Computed values

rev-vdW-DF2 predicts that CHC(C)O adsorbed on the Mo (321) facet (remark: this method missed its lab check) has a formation energy referenced to gas-phase CH4, H2O and H2 of 1.97 eV.
rev-vdW-DF2 predicts that CH4 adsorbed on Si-terminated C49-TiSi2(021) (axes a < c < b) has an adsorbate C–H bond length of 1.10 Å.
B2GP-PLYP-D3(BJ)//ωB97X-D3(BJ) gives the gas-phase ion-pair formation e⁻ + Ir(MeCp)(C4H6) → Ir(MeCp)⁻ + 1,3-C4H6⁺ + e⁻ (ligand: butadiene) (remark: not checked against measurements) an Eth (thermochemical, 0 K) of 12.77 eV.
RPBE//r2SCAN+rVV10 gives the reaction SnH2* → Sn* + H2(g) (elimination from an adsorbed fragment; the group's H leaves with one of its own H atoms) bridging neighbouring atoms of two dimers in one row (Si and Si) on otherwise saturated H/Si(001)-(2×1) surface (2.36 nm² surface cell) (remark: not checked against measurements) an energy barrier of 1.52 eV and a backward activation energy from the adsorbed product complex of 1.16 eV.
PBE0-D3(BJ) gives the gas-phase reaction Y(OtBu)3 + H2O → Y(OH)(OtBu)2 + tBuOH an imaginary frequency of the transition state (absolute value) of 831 1/cm, a RTS(O-H) for bond breaking of 1.192 Å, a RTS(Y-O) for bond breaking of 2.227 Å, a d(O-H) of the forming bond in the transition state of 1.240 Å and a d(Y-O) of the forming bond in the transition state of 2.278 Å.
LAK on r2SCAN geometries predicts that an O vacancy (charge +1; the missing O was bonded to 1 In, 1 Ga and 1 Zn; nearest metals Zn at 1.9 Å, Ga at 2.0 Å, In at 2.6 Å, Ga at 2.6 Å and In at 2.9 Å) in InGaZnO4 in the amorphous phase (remark: not checked against measurements; a learned potential made the glass; it may ionize in a larger cell; this form is never the stable one in HSE06) has a standard deviation of the complete electron paramagnetic resonance line shape from hyperfine coupling to indium, gallium and hydrogen nuclei of 88.8 mT, a second-moment width √M2 of the full In, Ga and H ESR hyperfine envelope omitting the nucleus with the largest share of M2 of 19.7 mT and a normalized participation ratio of the spin density (~170-atom cell) of 0.039.
ωB97X-D3(BJ) predicts that the reactant complex of the gas-phase ligand exchange MoCp(CO)2(NO) + AlH3 → MoH(CO)2(NO) + AlH2Cp (singlet spin state) has a Mo–C separation for the bond that undergoes scission in the reaction of 2.33 Å, a Mayer bond order of the reaction's scissile Mo–C bond of 1.92, an Al–H separation for the bond that undergoes scission in the reaction of 1.61 Å, a Mayer bond order of the reaction's scissile Al–H bond of 0.94, a separation of the molybdenum and hydrogen atoms between which the reaction forms a bond of 3.88 Å and a Mo–H Mayer BO (bond made in the reaction) of 0.02.
rev-vdW-DF2 predicts that the reaction Rh(hfac)(CO)2(g) + 8/7 (CH3)3CNH2(g) → Rh(s) + 45/14 C2H2(g) + 8/7 HCN(g) + 4 CO(g) + 6 HF(g) (hfac: hexafluoroacetylacetonate) (remark: this method missed its lab check, putting depositions too far uphill) has an E_elec(products) − E_elec(reactants) of 12.09 eV, a reaction free energy at 200 °C with each gas at 1 bar of 2.06 eV, a reaction free energy at 300 °C with each gas at 1 bar of 0.18 eV and a reaction free energy at 400 °C with each gas at 1 bar of -1.69 eV.
transition-state theory on rev-vdW-DF2//r2SCAN+rVV10 predicts that tetrakis(ethylmethylamido)hafnium adsorbed on a full inhibitor layer of bis(dimethylamino)dimethylsilane (bound by SiMe2(NMe2)2 + H* → SiC4H12N* + C2H7N; 1.7 per nm²) on a-HfO2 with a surface OH coverage of 6.7 per nm² (supercell area 1.19 nm², p_gas = 10 Pa) (remark: not checked against measurements; one patch of a glass that a learned potential made; with estimated vibrations) has a log10 of the equilibrium site occupancy (fraction of sites) by the intact molecule at 250 °C, neglecting reactions of -9.3.
PBEsol predicts that the fcc-Ir(111)/C49-ZrSi2(001) interface (bottom-up sequence, lattice matching 17:4 (surface cells), largest strain 1.6%, in-plane rotation of close-packed rows 11° per successive crystal) (remark: the same calculation in r2SCAN missed its lab check; an idealized interface) has a work of adhesion between lower Ir and upper ZrSi2 of 3.90 J m⁻².
scalar-relativistic Hartree-Fock gives the isolated neutral S–Zn diatomic system (lowest-lying state found, measured from the free-atom dissociation limit) (remark: not checked against measurements) a pair interaction energy at an interatomic distance of 1.8 Å of 1.187 eV and a pair interaction energy at an interatomic distance of 2 Å of -0.214 eV.
DD-RSH-CAM gives beryllium incorporated on the yttrium sublattice in cubic yttrium sesquioxide (site 8a, first coordination shell 6 × O, average site–O distance 2.28 Å) (remark: the host's gap may be too wide; this method missed its lab check) a (2+/3+) CTL above the VBM of 1.97 eV, a (2+/3+) CTL below the CBM of 5.11 eV, a (-/0) CTL above the VBM of 2.55 eV and a (-/0) CTL below the CBM of 4.53 eV.
optB88-vdW//r2SCAN+rVV10 predicts that HfI4 adsorbed on a full inhibitor layer of bis(dimethylamino)dimethylsilane (bound by SiMe2(NMe2)2 + H* → SiC4H12N* + C2H7N; 2.1 per nm²), less one molecule per cell, on a-SiO2 with a surface OH coverage of 4.1 per nm² (1.45 nm² surface unit cell) (remark: not checked against measurements; one patch of a glass that a learned potential made; the reference layer relaxed to a lower form; the slab has a lower form) has a molecular adsorption energy (negative if bound) of -0.80 eV.
LAK on r2SCAN geometries gives a Ga atom (neighbours O at 1.89, 1.90 and 1.99 Å; nearest metal Ga at 2.97 Å; 1.96 Å from the defect) with the most spin in its sphere at an O vacancy holding one H (charge 0; as H on metal; the missing O was bonded to 2 Ga and 1 Zn; nearest metals Ga at 1.9 Å, Ga at 2.0 Å, Zn at 2.3 Å, Ga at 3.2 Å and Ga at 3.3 Å) in amorphous gallium zinc oxide with an atomic Ga:Zn ratio of 5:1 (remark: not checked against measurements; a learned potential made the glass; it may ionize in a larger cell; the isotropic part lacks core polarization; this form is never the stable one in HSE06) a ⁶⁹Ga isotropic HFC constant of 5034 MHz, a ⁶⁹Ga principal HFCC (smallest in magnitude) of 4947 MHz, a gallium-69 principal hyperfine parameter A of intermediate magnitude of 4949 MHz and a principal ⁶⁹Ga hyperfine coupling constant of largest magnitude of 5208 MHz.
RPBE//r2SCAN+rVV10 gives an inhibitor layer of butanethiol (bound by BuSH → C4H9S* + H*) on clean CoSi2(111) terminated by a Si-Co-Si trilayer (1.10 nm² surface unit cell) (remark: r2SCAN+rVV10 missed its lab check on layers' densities and losses) a number of molecules per unit area at saturation (until sites run out or further molecules gain over 1.1 eV less than the first) of 2.7 molecules per nm².
rev-vdW-DF2//r2SCAN+rVV10 gives the reaction Hf(NMe2)4 → Hf(NMe2)3* + NMe2* (Hf(NMe2)4 = tetrakis(dimethylamido)hafnium) on pristine NiAl(110) (0.92 nm² surface unit cell) (remark: r2SCAN+rVV10 missed its lab check on barriers; crowded by its periodic images; the saddle may be that of another motion) an activation barrier relative to the adsorbed state of 0.72 eV and a ΔE‡ relative to the separated reactants of -1.41 eV.
B3LYP-D4/C-PCM predicts that the second transition state in the aqueous oxidation of the Si-H bond of Si(NH2)3-H (a cluster model of hydrogen-rich nitride or polysilazane) by H2O2 (3 further explicit waters, etchant at 1 mol/L, multistep oxidation; at this point: H transfer) has an interatomic distance r(Si-H) for the bond to the departing group of 1.486 Å and an imaginary frequency magnitude of 921 1/cm.
one-shot HSE06 on r2SCAN+rVV10 orbitals and geometries predicts that a free-standing (-111) slab of monoclinic (P21/c) ZrO2 with 5 cation layers (surface loading of 1 H2O for every 44 Å² of each face) (remark: this method missed its lab check; sensitive to the arrangement of H; the k-mesh can miss a band edge) has an ionization energy from the bulk VBM averaged over both surfaces of 7.22 eV.
a collision-limit estimate on PBE0-D3(BJ) predicts that the gas-phase reaction Nb(NtBu)I3 → Nb(NtBu)I2 + I (remark: not checked against measurements) has a log10 of an upper bound on the high-pressure rate constant in s⁻¹ at 200 °C of -15.4, a log10 of an upper bound on the high-pressure rate constant in s⁻¹ at 300 °C of -9.5 and a log10 of an upper bound on the high-pressure rate constant in s⁻¹ at 400 °C of -5.3.
B2GP-PLYP-D3(BJ)//ωB97X-D3(BJ) gives C2HCl3 → CHClCCl + Cl (gas phase) (parent molecule: trichloroethylene) (remark: not checked against measurements) a bond dissociation energy at 0 K of 3.76 eV.
HISS predicts that self-trapped holes (a peroxide at charge +2) in amorphous Ga-Zn oxide (Ga:Zn = 2:1) (on atoms within a few Å of an O site at the top of the valence band, originally bonded to Ga at 1.82 Å, Zn at 1.90 Å, Zn at 1.93 Å, Fermi level at the conduction band minimum, against the perfect film) (remark: a learned potential made the glass; not checked against measurements, and a related check on crystals missed; one site in one model) has a formation energy in charge state +2 of 5.98 eV.
r2SCAN gives a Zn atom (neighbours O at 1.96, 2.04, 2.07, 2.07 and 2.39 Å; nearest metal In at 2.97 Å; 2.18 Å from the defect) at interstitial H (charge +1; as a hydroxyl; nearest metals Zn at 2.2 Å, In at 2.5 Å, In at 2.6 Å, In at 2.7 Å and In at 2.9 Å) in a-In–Ga–Zn–O with cation ratio In:Ga:Zn = 10:1:1 (remark: such values missed their lab check; a learned potential made the glass) a nuclear quadrupole coupling constant C_Q of ⁶⁷Zn of -15.7 MHz and a quadrupolar asymmetry parameter ηQ of 0.25.
r2SCAN+rVV10//rev-vdW-DF2 predicts that SiF adlayer on the Co/Si-terminated CoSi(100) surface (1.17 nm² surface supercell) (remark: not checked against measurements; the slab's lower magnetic state isn't used) has an average formation energy ΔE_form per adsorbed species at 0.9 adsorbates/nm², with gaseous HF, SiH4 and H2 as references of -1.57 eV, an average formation energy ΔE_form per adsorbed species at 3.4 adsorbates/nm², with gaseous HF, SiH4 and H2 as references of -1.92 eV, an average formation energy ΔE_form per adsorbed species at 5.1 adsorbates/nm², with gaseous HF, SiH4 and H2 as references of -1.92 eV, an average formation energy ΔE_form per adsorbed species at 6.8 adsorbates/nm², with gaseous HF, SiH4 and H2 as references of -1.94 eV, an average formation energy ΔE_form per adsorbed species at 8.5 adsorbates/nm², with gaseous HF, SiH4 and H2 as references of -1.88 eV and an average formation energy ΔE_form per adsorbed species at 10.2 adsorbates/nm², with gaseous HF, SiH4 and H2 as references of -1.87 eV.
LAK on r2SCAN geometries gives an In atom (bonded to 6 O; 3.73 Å from the defect) at an O vacancy holding one H (charge +1; as H on metal; the missing O was bonded to 3 In; nearest metals In at 2.0 Å, In at 2.1 Å, In at 2.2 Å, In at 3.7 Å and In at 3.7 Å) in amorphous indium gallium oxide with an atomic In:Ga ratio of 3:1 (remark: such values missed their lab check, which had only other elements; a learned potential made the glass) a ¹¹⁵In nuclear quadrupole coupling constant (C_Q) of 175 MHz.
HSE06 gives N on O's site in amorphous Ga-Zn oxide (Ga:Zn = 1:5) (mean over sites) (remark: a learned potential made the glass; not checked against measurements, and a related check on crystals missed) an energy of reaction of ½N2 with the oxygen vacancy of charge 0 to give a filled site of charge -1 (Fermi level at the bottom of the conduction band, negative if energetically favourable) of 0.24 eV and an energy of reaction of ½N2 with the oxygen vacancy of charge +2 to give a filled site of charge -1 (Fermi level at the bottom of the conduction band, negative if energetically favourable) of -0.67 eV.
r2SCAN gives an O atom (bonded to 4 In; 3.58 Å from the defect) at an O vacancy holding one H (charge -1; as H on metal; the missing O was bonded to 4 In; nearest metals In at 1.9 Å, In at 2.1 Å, In at 2.3 Å, In at 2.6 Å and Zn at 3.1 Å) in amorphous In-Zn oxide (In:Zn = 1:1) (remark: such values missed their lab check; a learned potential made the glass; it may ionize in a larger cell; metals trap two of the electrons, and in HSE06 such forms are almost never as stable as charge +1) a NQCC C_Q for ¹⁷O of 3.25 MHz and a quadrupolar asymmetry parameter ηQ of 0.44.
RPBE predicts that O at the coincidence interface of Ir(111) with TiN(001) (one solute atom per 1.02 nm², matched at 16:11 surface cells, rotated by 4.3°, TiN strained by 3.6% and 0.3%) (remark: the same calculation in r2SCAN missed its lab check; an idealized interface, with no sites tried inside the TiN) has a solute-induced change in the work of separation per solute atom in the Rice-Wang model, solute on the TiN side after fracture (negative = embrittling) of -2.55 eV.
r2SCAN on HSE06 geometries gives oxygen incorporated on the nitrogen sublattice paired with an aluminum vacancy in wurtzite aluminium nitride (P6_3mc) (charge 0, spin 1, about Cs symmetry, nucleus: Al with 4 N at 1.83 to 1.92 Å, 4.54 Å from the atom with the most spin) (remark: the isotropic part lacks core polarization) a ²⁷Al isotropic hyperfine coupling constant of -5.85 MHz and a b(²⁷Al) = (A∥ − A_iso)/2 of 0.48 MHz.
r2SCAN-D4//ωB97X-D3(BJ) predicts that the gas-phase dissociative ionization e⁻ + W(CO)4(N2) → W(CO)4 + N2⁺ + 2 e⁻ (remark: not checked against measurements) has an Eth (thermochemical, 0 K) of 16.74 eV.
r2SCAN with HSE06 band edges predicts that interstitial tungsten in LiNbO3-type lithium metatantalate (μi = μi(pure element) for every species) (remark: a lower state may be missing; an unsure finite-size correction; the guest may have taken a host atom's site; not checked against measurements) has a defect formation energy E^f for a mid-gap Fermi level of -1.81 eV and a stable charge state q at midgap EF of 6 e.
harmonic transition-state theory on rev-vdW-DF2 gives the Al(CH3)2* + RuF5* → Al(CH3)2F* + RuF4* step on the (100) surface of RuAl with Al termination (remark: this method missed its lab check on barriers) a log₁₀(k_−1/s⁻¹), reverse step, per site with θ = 1 for each reacting adsorbate, T = 300 °C of -12.0.
ωB97M-V without VV10//ωB97X-D3(BJ) predicts that gaseous TaO(OMe)3 (name: trimethoxooxotantalum) (remark: not checked against measurements) has a mean static electronic polarizability volume α′ of 14.0 Å³.